crystal  system  functional  remark  thermodynamically stable charge state for E_F at the GaN valence band maximum [e]  most stable defect charge when the Fermi energy is at the bottom of the GaN conduction band [e]
an O vacancy near the interface of SiO2 on the polar faces of GaN  1.2 Å into the amorphous SiO2 from interface 1, the Ga face, (0001), of GaN against SiO2, at a site bonded to 1 Ga + 1 Si  HSE06  one site in one model; shallow levels aren't counted  2  0.00
an N dangling bond (backed by two Si and one Ga) near the interface of Si3N4 on the polar faces of GaN  1.4 Å into the amorphous Si3N4 from interface 1, the Ga face, (0001), of GaN against Si3N4  HSE06  one site in one model; shallow levels aren't counted  0.00  -1